Crystal  Space group  System  Theory  Remark  Result
Rb4PtAs2  R-3m  -  PET-OMat-S (machine-learned potential)  -  elastic constant C44 4.47 GPa; Poisson's ratio (Hill average) 0.308; longitudinal speed of sound in a polycrystal 2.358 km/s; transverse speed of sound in a polycrystal 1.241 km/s; elastic Debye temperature 119.5 K
SnLaO  P4/nmm, tetragonal  (100)-oriented surface, 10.1 Å thick  MACE-MPA-0 (machine-learned potential)  -  surface energy 0.68 J/m²
LaB$_{3}$O$_{6}$ (lanthanum metaborate)  C2/c, monoclinic  Al$_{B}$ (3-fold site), substituted fraction x = 1/12  PBEsol  doubtful: the cell isn't fully relaxed  substitution energy -0.65 eV
HfPd2P2  P-3m1  neutral Hf-on-P antisite, 30-atom cell, from the pure elements  r2SCAN  -  formation energy 2.17 eV
Ga$_{2}$Ti$_{4}$CN  P$\bar{3}$m1, trigonal  Pb$_{Ti}$ (next to 3 C), substituted fraction x = 1/16  rMS-RPBEl  doubtful: it includes the strain energy of another functional's geometry  substitution energy 5.32 eV
MoMnAs  F-43m  (110) surface, 5.9 Å film  r2SCAN+rVV10  doubtful  net magnetic moment 0.45 μB per atom
MoTaC$_{2}$  P$\bar{6}$, hexagonal  neutral V$_{Mo}$ (3-fold site), supercell of 36 atoms  SG4  -  density of states within about 0.4 eV of the Fermi level 0.330 states/eV per atom
Pt2Al  -  (100) film, about 11 Å thick  HISS  -  work function 4.66 eV